Computed values

compound & space group & system & functional & result \\
\hline
ordered Hg0.25Mg0.75S0.5Se0.5 & Cmm2, no. 35 & - & DFT (PBEsol) & min. optical phonon freq. at Γ (imag. as negative) 41.36 cm-1; mean electronic dielectric constant ε∞ 5.648; static refractive index n(0) averaged over directions 2.377 \\
fluorite-type CoSi2 & Fm-3m & -0.75% biaxial strain in the (111) plane & DFT (PBEsol) & density of electronic states g(E) within roughly 0.2 eV on either side of the Fermi level 0.333 states/eV per atom; mean Fermi velocity ⟨vF⟩ 7.645 10⁵ m/s; total energy per atom referenced to zero strain 1.652 meV per atom; ⟨σ∥⟩ (tension positive) -2.757 GPa \\